DFT results

| compound | symmetry | case | functional | result |
|---|---|---|---|---|
| Hf3NbN4 | C2/m | -2.4% biaxial strain in the (010) plane | PBEsol | maximum distance from N to its first-shell neighbors 2.254 Å; relative change in the (010) interplanar spacing 1.797 % |
| Y3Sc4GaN8 | Pmmm | +1% uniaxial strain along [100] | PBEsol | maximum distance from N to its first-shell neighbors 2.384 Å; average transverse strain -0.211 % |
| YSc2In2N5 | Cm | -1% biaxial strain in the (001) plane | PBE | maximum distance from N to its first-shell neighbors 2.496 Å; relative change in the (001) interplanar spacing 0.812 % |
| γ-TaNO | - | [010] axis strained uniaxially by +1.5% | PBEsol | maximum distance from N to its first-shell neighbors 2.189 Å; average transverse strain -0.434 % |
| orthorhombic La<sub>2</sub>WMoN<sub>6</sub> | Pmm2 | [010] axis strained uniaxially by -1.2% | PBE | maximum distance from N to its first-shell neighbors 2.016 Å; average transverse strain 0.735 % |
| monoclinic HfTi<sub>3</sub>N<sub>4</sub> | C2/m | (100) in-plane biaxial strain of -1% | r2SCAN | maximum distance from N to its first-shell neighbors 2.207 Å; relative change in the (100) interplanar spacing 0.723 % |
| AlGa2N3 | Cmc21 | - | PBEsol | maximum distance from N to its first-shell neighbors 1.955 Å |
| monoclinic Sc<sub>3</sub>InAlN<sub>5</sub> | Cm | (100) in-plane biaxial strain of +2.4% | r2SCAN | maximum distance from N to its first-shell neighbors 2.438 Å; relative change in the (100) interplanar spacing -1.184 % |
| monoclinic Si<sub>5</sub>GeN<sub>8</sub> | Pm | [010] axis strained uniaxially by -1.2% | PBEsol | maximum distance from N to its first-shell neighbors 1.832 Å; average transverse strain 0.230 % |
| monoclinic Ga<sub>3</sub>AlB<sub>2</sub>N<sub>6</sub> | Cm | at p = 12 GPa | PBEsol | maximum distance from N to its first-shell neighbors 2.012 Å; volumetric strain -4.772 % |
| InGa2Al3N6 | Cm | +0.5% uniaxial strain along [001] | r2SCAN | maximum distance from N to its first-shell neighbors 2.158 Å; average transverse strain -0.101 % |
| orthorhombic boron nitride (BN) | Fmm2 | (010) in-plane biaxial strain of +3% | rev-vdW-DF2 | maximum distance from N to its first-shell neighbors 1.494 Å; relative change in the (010) interplanar spacing 0.151 % |
| orthorhombic Sb<sub>3</sub>N<sub>5</sub> | Cmcm | [001] axis strained uniaxially by +1.2% | PBEsol | maximum distance from N to its first-shell neighbors 2.267 Å; average transverse strain -0.311 % |
| Al3B5N8 | Imm2 | at 3 GPa | rev-vdW-DF2 | maximum distance from N to its first-shell neighbors 1.626 Å; volumetric strain -6.576 % |
| orthorhombic Zr<sub>3</sub>N<sub>2</sub>O<sub>3</sub> | Cmc2<sub>1</sub> | - | r2SCAN | maximum distance from N to its first-shell neighbors 2.241 Å |
| monoclinic YSc<sub>2</sub>Ga<sub>3</sub>N<sub>6</sub> | C2 | (010) in-plane biaxial strain of +0.5% | PBEsol | maximum distance from N to its first-shell neighbors 2.347 Å; relative change in the (010) interplanar spacing -0.274 % |
| monoclinic ScYAl<sub>2</sub>N<sub>4</sub> | P2/m | (010) in-plane biaxial strain of -4.5% | PBEsol | maximum distance from N to its first-shell neighbors 2.262 Å; relative change in the (010) interplanar spacing 3.016 % |
| Al4N3P | Pm | +0.5% biaxial strain in the (001) plane | PBE | maximum distance from N to its first-shell neighbors 2.032 Å; relative change in the (001) interplanar spacing -0.335 % |
| orthorhombic Hf<sub>4</sub>CN<sub>3</sub> | Cmmm | [010] axis strained uniaxially by -1.5% | PBEsol | maximum distance from N to its first-shell neighbors 2.282 Å; average transverse strain 0.226 % |
| monoclinic Ga<sub>2</sub>Al<sub>2</sub>N<sub>3</sub>Sb | Pm | (001) in-plane biaxial strain of -1.5% | r2SCAN | maximum distance from N to its first-shell neighbors 1.962 Å |
| TaNb2CN2 | Imm2 | - | PBE | maximum distance from N to its first-shell neighbors 2.330 Å |
| monoclinic AlB<sub>3</sub>N<sub>3</sub>P | Cm | [001] axis strained uniaxially by -1% | LDA | maximum distance from N to its first-shell neighbors 1.616 Å; average transverse strain 0.150 % |
| Sc2InN3 | Immm | - | PBEsol | maximum distance from N to its first-shell neighbors 2.330 Å |
| Hf2Ti3N5 | C2/m | +1% biaxial strain in the (001) plane | r2SCAN | maximum distance from N to its first-shell neighbors 2.229 Å; relative change in the (001) interplanar spacing -0.634 % |
| orthorhombic BAlNSb | Pmm2 | at p = 6 GPa | PBEsol | maximum distance from N to its first-shell neighbors 1.565 Å; volumetric strain -6.043 % |
| orthorhombic YScIn<sub>2</sub>N<sub>4</sub> | Fmmm | [010] axis strained uniaxially by +3% | PBE | maximum distance from N to its first-shell neighbors 2.590 Å; average transverse strain -0.768 % |
| HfTiN | Cmmm | -2% uniaxial strain along [010] | PBEsol | maximum distance from N to its first-shell neighbors 2.188 Å; average transverse strain 0.480 % |
| monoclinic ZrTiN<sub>2</sub>O | Cm | at p = 5 GPa | PBEsol | maximum distance from N to its first-shell neighbors 2.288 Å; volumetric strain -2.016 % |
| orthorhombic Ta<sub>2</sub>NS | Amm2 | [010] axis strained uniaxially by -2.4% | PBEsol | maximum distance from N to its first-shell neighbors 2.305 Å; average transverse strain 0.710 % |
| orthorhombic AlB<sub>3</sub>N<sub>4</sub> | Pmm2 | at p = 2 GPa | rev-vdW-DF2 | maximum distance from N to its first-shell neighbors 1.584 Å; volumetric strain -5.003 % |
| orthorhombic Ga<sub>3</sub>AlN<sub>2</sub>As<sub>2</sub> | Cmm2 | (001) in-plane biaxial strain of -2% | PBEsol | maximum distance from N to its first-shell neighbors 2.049 Å; relative change in the (001) interplanar spacing 2.294 % |
| monoclinic WMoN<sub>2</sub> | Cc | (001) in-plane biaxial strain of -1% | r2SCAN | maximum distance from N to its first-shell neighbors 2.246 Å; relative change in the (001) interplanar spacing 0.702 % |